Simulation summary

Crystal  System  Method  Ground-state q_Bader(P) [e]  Δq_Bader(P) relative to the pristine bulk [e]
indium phosphide  P_i center, charge -1, atom: P with 1 P at 2.18 Å and 2 In at 2.46 to 2.50 Å, part of the defect  r2SCAN  -0.61  0.21